1. rhombohedral Au1 S2 Ti1 [R-3m]: r2SCAN number of electrons in occupied 5d states per Au atom 9.6, mean energy of the filled gold 5d states measured from the Fermi level -3.88 eV, number of electrons in occupied 3d states per Ti atom 2.8, mean energy of the filled titanium 3d states measured from the Fermi level -3.11 eV, number of electrons in occupied 3p states per S atom 4.6, mean energy of the filled sulfur 3p states measured from the Fermi level -4.33 eV
2. triclinic Bi2 Ca1 F12 [P-1]: HSE06 computed band gap 4.99 eV
3. orthorhombic Cs1 F10 In3 [Pmma]: r2SCAN elastic constant C11 103 GPa, elastic constant C12 -0.1 GPa, elastic constant C13 -7.2 GPa, elastic constant C22 181 GPa, elastic constant C23 52.6 GPa, elastic constant C33 97.8 GPa
4. monoclinic Na2 Te3 Th1 [C2/m]: r2SCAN + spin-orbit coupling valence-band spin-splitting energy 0.00 meV, spin-splitting parameter α of the valence band 0.00 eV Å, conduction-electron spin splitting 0.00 meV, spin-splitting strength α in the conduction band 0.00 eV Å
5. SrAgSi [I-4m2]: r2SCAN mean net atomic charge of Sr from Bader analysis 1.41 e, mean net atomic charge of Ag from Bader analysis -0.73 e, mean net atomic charge of Si from Bader analysis -0.68 e
6. CrNi6In [P4/mmm]: r2SCAN electric field gradient V_zz at Cr 0.35 ×10²¹ V/m², asymmetry parameter of the electric field gradient at Cr 0.00, absolute value of eQV_zz/h at the chromium nucleus 1.28 MHz, maximum chromium nuclear quadrupole resonance (NQR) frequency 0.640 MHz, electric field gradient V_zz at In 1.12 ×10²¹ V/m², asymmetry parameter of the electric field gradient at In 0.00
7. monoclinic Cl8 Fr1 Ga3 [C2/m]: r2SCAN+rVV10 shifted to the HSE06 gap index of refraction along b at a wavelength of 589 nm 1.74, refractive index at 589 nm for light polarized at 29° to a 1.75, principal refractive index at 589 nm (axis inclined 35° to c) 1.78
8. tetragonal Bi2 La1 Zn1 [P4/nmm]: r2SCAN+rVV10 Im ε_inter at ħω = 0.5 eV 28, Im ε_inter at ħω = 0.75 eV 19, Im ε_inter at ħω = 1 eV 24, Im ε_inter at ħω = 1.25 eV 20, Im ε_inter at ħω = 1.5 eV 26, Im ε_inter at ħω = 2 eV 28